Calculated properties

1. bare Rh(111), Cl atom (bonded to W; one of 2 alike) of intact adsorbed WCl6, coverage 1.01 per nm²: r2SCAN on r2SCAN+rVV10 geometries (remark: at best metastable, as a reacted form is lower) initial-state Bader charge of Cl (no core hole) -0.46 e, range of initial-state Cl 2p3/2 core-level shifts among like atoms (max − min) 0.05 eV
2. amorphous Ta2O5 with a surface OH density of 4.7 nm⁻², Cl atom (in Cl4Ta; bonded to Ta; accepting an H bond from O; one of 4 alike) of the adsorbed product of the step O-H* + TaCl5 → O-TaCl4* + HCl, coverage 0.79 per nm²: r2SCAN on r2SCAN+rVV10 geometries (remark: one small patch, and a learned potential made the glass; the surface is metastable, as it has a lower form; the product may have lower forms) initial-state Bader charge of Cl (no core hole) -0.62 e, Bader charge of Cl with the core hole (hole charge included) 0.06 e, core-hole-induced increase in the adsorbate's Bader electron count (overestimates CT) 0.15, range of initial-state Cl 2p3/2 core-level shifts among like atoms (max − min) 0.18 eV
3. Ge(100)-(2×1) with one OH and one H coadsorbed on each dimer in a non-alternating arrangement along the row, Cl atom (no bond to the surface; accepting an H bond from O) of reacted Cl2 (split into Cl (on Ge) and Cl (with no bond to the surface)), coverage 0.78 per nm²: r2SCAN on r2SCAN+rVV10 geometries (remark: other products may be lower) initial-state Bader charge of Cl (no core hole) -0.70 e, Bader charge of Cl with the core hole (hole charge included) -0.01 e, core-hole-induced increase in the adsorbate's Bader electron count (overestimates CT) 0.29
4. (0001) surface of ruthenium with every fcc hollow occupied by one hydrogen atom, Cl atom (bonded to Ga; one of 3 alike) of intact adsorbed GaCl3, coverage 0.99 per nm²: r2SCAN on r2SCAN+rVV10 geometries initial-state Bader charge of Cl (no core hole) -0.57 e, Bader charge of Cl with the core hole (hole charge included) 0.06 e, core-hole-induced increase in the adsorbate's Bader electron count (overestimates CT) 0.49
5. clean monoclinic HfO2(-111) slab, Cl atom (bonded to 2 Hf of the surface) of the adsorbed product of the step ZrCl4 → ZrCl3* + Cl*, coverage 0.76 per nm²: r2SCAN on r2SCAN+rVV10 geometries (remark: the product may have lower forms) initial-state Bader charge of Cl (no core hole) -0.70 e, Bader charge of Cl with the core hole (hole charge included) 0.03 e, core-hole-induced increase in the adsorbate's Bader electron count (overestimates CT) 0.22
6. pristine Ta(110), Cl atom (bonded to Hf, and to 3 Ta of the surface; one of 2 alike) of intact adsorbed HfCl4, coverage 0.81 per nm²: r2SCAN on r2SCAN+rVV10 geometries (remark: partly dissociated, with a bond stretched by over 18%) initial-state Bader charge of Cl (no core hole) -0.77 e, Bader charge of Cl with the core hole (hole charge included) -0.21 e, core-hole-induced increase in the adsorbate's Bader electron count (overestimates CT) 0.55
7. α-quartz SiO2(10-10) (vicinal silanol density 7.6 nm⁻²), Cl atom (bonded to Hf; 2.3 Å above the adsorbate-free surface's top heavy atom; one of 3 alike) of intact adsorbed HfCl4, coverage 0.76 per nm²: r2SCAN on r2SCAN+rVV10 geometries initial-state Bader charge of Cl (no core hole) -0.58 e, Bader charge of Cl with the core hole (hole charge included) 0.11 e, core-hole-induced increase in the adsorbate's Bader electron count (overestimates CT) 0.08, range of initial-state Cl 2p3/2 core-level shifts among like atoms (max − min) 0.10 eV
8. bare TiN(100), Cl atom (in Cl4W; bonded to W, and to Ti of the surface; one of 4 alike) of reacted WCl6 (split into Cl4W (on N and Ti) and 2 × Cl (on Ti)), coverage 0.86 per nm²: r2SCAN on r2SCAN+rVV10 geometries (remark: other products may be lower) initial-state Bader charge of Cl (no core hole) -0.62 e, Bader charge of Cl with the core hole (hole charge included) -0.05 e, core-hole-induced increase in the adsorbate's Bader electron count (overestimates CT) 0.73, range of initial-state Cl 2p3/2 core-level shifts among like atoms (max − min) 0.39 eV
9. bare AlN(10-10) surface, Cl atom (in Cl2HSi; bonded to Si, and to Al of the surface) of reacted SiHCl3 (split into Cl2HSi (on Al and N) and Cl (on Al)), coverage 1.08 per nm²: r2SCAN on r2SCAN+rVV10 geometries (remark: other products may be lower) initial-state Bader charge of Cl (no core hole) -0.81 e, Bader charge of Cl with the core hole (hole charge included) -0.06 e, core-hole-induced increase in the adsorbate's Bader electron count (overestimates CT) 0.18
10. bare anatase TiO2(101), Cl atom (bonded to Ta, and to Ti of the surface; one of 2 alike) of intact adsorbed TaCl5, coverage 0.86 per nm²: r2SCAN on r2SCAN+rVV10 geometries initial-state Bader charge of Cl (no core hole) -0.61 e, Bader charge of Cl with the core hole (hole charge included) 0.04 e, core-hole-induced increase in the adsorbate's Bader electron count (overestimates CT) 0.18
11. hydroxylated wurtzite ZnO(0001) with a bridging OH density of 5.6 × 10¹⁴ cm⁻², Cl atom (bonded to Zn of the surface) of reacted Si2Cl6 (split into Cl5Si2 (on O) and Cl (on Zn)), coverage 0.92 per nm²: r2SCAN on r2SCAN+rVV10 geometries (remark: the slab has an unscreened polarization field; other products may be lower) initial-state Bader charge of Cl (no core hole) -0.68 e, Bader charge of Cl with the core hole (hole charge included) 0.01 e, core-hole-induced increase in the adsorbate's Bader electron count (overestimates CT) 0.25
12. adsorbate-free β-Ga2O3(010), Cl atom (bonded to O of the surface) of reacted Cl2 (split into Cl (on O) and Cl (on Ga)), coverage 0.73 per nm²: r2SCAN on r2SCAN+rVV10 geometries (remark: the surface is metastable, as it has a lower form; other products may be lower) initial-state Bader charge of Cl (no core hole) 0.19 e
13. pristine Co(0001), Cl atom (bonded to Ti, and to 2 Co of the surface; one of 2 alike) of intact adsorbed TiCl4, coverage 1.19 per nm²: r2SCAN on r2SCAN+rVV10 geometries initial-state Bader charge of Cl (no core hole) -0.60 e, Bader charge of Cl with the core hole (hole charge included) -0.06 e, core-hole-induced increase in the adsorbate's Bader electron count (overestimates CT) 0.61, range of initial-state Cl 2p3/2 core-level shifts among like atoms (max − min) 0.05 eV